Formula  Functional  Remark  Result
one B atom on free-standing monolayer h-BN with a divacancy  RPBE-D3(0) on r²SCAN+rVV10 geometries  r2SCAN+rVV10 missed the one such barrier measured; changing places with one of the sheet's atoms may be far easier; partly strain, at r2SCAN+rVV10's lattice constant  energy relative to the free atom (at the transition state for passing through) -9.50 eV; energy relative to an adatom on the pristine sheet (at the transition state for passing through) -8.93 eV
1T-HfS2 monolayer, free-standing, with one top-side S point vacancy and one Na atom  HSE06+rVV10 on r²SCAN+rVV10 geometries  the same calculation in r2SCAN+rVV10 missed its lab check  energy relative to the free atom (at the transition state for passing through) 1.42 eV; energy relative to an adatom on the pristine sheet (at the transition state for passing through) 3.68 eV
one Cr atom on free-standing graphene with a single C vacancy whose 3 rim atoms are replaced by N  RPBE on r²SCAN+rVV10 geometries  the same calculation in r2SCAN+rVV10 missed its lab check; the saddle is unconfirmed  energy relative to the free atom (at the transition state for passing through) -1.30 eV; energy relative to an adatom on the pristine sheet (at the transition state for passing through) -1.34 eV
one Ta atom on free-standing monolayer 1H-WSe2 with O in place of one Se of the upper face  rev-vdW-DF2 on r²SCAN+rVV10 geometries  the same calculation in r2SCAN+rVV10 missed its lab check; the highest hop lies on one face, not in the crossing  energy relative to the free atom (at the transition state for passing through) -1.19 eV; energy relative to an adatom on the pristine sheet (at the transition state for passing through) 0.63 eV
one Ir atom on free-standing monolayer 1H-MoS2 with two neighbouring S vacancies in the upper face  HSE06+rVV10 on r²SCAN+rVV10 geometries  the same calculation in r2SCAN+rVV10 missed its lab check; the highest hop lies on one face, not in the crossing  energy relative to the free atom (at the transition state for passing through) -2.03 eV; energy relative to an adatom on the pristine sheet (at the transition state for passing through) 1.00 eV
K single atom on pristine 1T-phase HfS2 monolayer, free-standing  RPBE on r²SCAN+rVV10 geometries  the same calculation in r2SCAN+rVV10 missed its lab check; may not be converged  energy relative to the free atom (at the transition state for passing through) 3.99 eV
one Ag atom on free-standing monolayer 1H-MoS2 with a 21.8° tilt boundary of pentagons and heptagons, with S-S bonds  r²SCAN+rVV10  this method missed its lab check; the path didn't fully converge  energy relative to the free atom (at the transition state for passing through) -0.54 eV; energy relative to bulk Ag (at the transition state for passing through) 2.63 eV; energy relative to an adatom on the pristine sheet (at the transition state for passing through) 0.33 eV
one Hf atom on free-standing monolayer 1H-MoSe2 with one Se vacancy in the upper face  r²SCAN+rVV10  this method missed its lab check; the highest hop lies on one face, not in the crossing  energy relative to the free atom (at the transition state for passing through) -2.73 eV; energy relative to bulk Hf (at the transition state for passing through) 3.95 eV; energy relative to an adatom on the pristine sheet (at the transition state for passing through) -0.41 eV
1T-PtS2 monolayer, free-standing, with one top-side S point vacancy and one Ta atom  RPBE on r²SCAN+rVV10 geometries  the same calculation in r2SCAN+rVV10 missed its lab check; may not be converged  energy relative to the free atom (at the transition state for passing through) -3.44 eV
Mg adatom on a free-standing InSe monolayer containing a single top-layer Se vacancy  rev-vdW-DF2 on r²SCAN+rVV10 geometries  the same calculation in r2SCAN+rVV10 missed its lab check  energy relative to the free atom (at the transition state for passing through) -0.10 eV; energy relative to an adatom on the pristine sheet (at the transition state for passing through) 0.25 eV
lone zirconium adatom on suspended monolayer graphene with a subnanometre one-ring pore (six C atoms removed) whose 6 edge atoms are each capped by one hydrogen atom  rev-vdW-DF2 on r²SCAN+rVV10 geometries  the same calculation in r2SCAN+rVV10 missed its lab check  energy relative to the free atom (at the transition state for passing through) -1.74 eV; energy relative to an adatom on the pristine sheet (at the transition state for passing through) 0.41 eV
one Au atom on free-standing monolayer 1H-MoS2 with one S vacancy in the upper face, at 6% biaxial tension  RPBE on r²SCAN+rVV10 geometries  the same calculation in r2SCAN+rVV10 missed its lab check; the highest hop lies on one face, not in the crossing  energy relative to the free atom (at the transition state for passing through) -0.39 eV; energy relative to an adatom on the pristine sheet (at the transition state for passing through) -0.08 eV